Computed values

HSE06 gives the B_Si–C_Si pair in 3C-SiC (3C polytype, charge 0, spin 1/2, about Cs symmetry, nucleus: C with 1 C at 1.68 Å and 3 Si at 1.92 to 1.93 Å, 2.55 Å from the atom with the most spin) a principal ¹³C hyperfine coupling constant of smallest magnitude of 39.2 MHz, a principal ¹³C hyperfine coupling constant of intermediate magnitude of 39.2 MHz, an A(¹³C) principal value (largest in magnitude) of 55.5 MHz and a core spin-polarisation contribution to the ¹³C Fermi contact term of -4.85 MHz.
HSE06 gives Fe on C's site in C in Fd-3m (charge +1, spin 1/2, about D2d symmetry, nucleus: C with 4 C at 1.51 to 1.55 Å, 2.54 Å from the atom with the most spin, mean of 4 alike) a principal ¹³C hyperfine coupling constant of smallest magnitude of 16.7 MHz, a principal ¹³C hyperfine coupling constant of intermediate magnitude of 16.7 MHz, an A(¹³C) principal value (largest in magnitude) of 24.7 MHz and a core spin-polarisation contribution to the ¹³C Fermi contact term of -1.58 MHz.